Calculations on a (001) slab of YNiGe2 (Cmcm, no. 63) (thickness t = 6.2 Å) with DFT-LDA yield a density of states N(E) averaged over approximately E_F ± 0.2 eV of 0.807 states/eV per atom. Calculations on the (010) surface of TaAu5 (Amm2) (7.0 Å film) with DFT (PBEsol) (remark: doubtful) yield a density of states N(E) averaged over approximately E_F ± 0.2 eV of 0.429 states/eV per atom.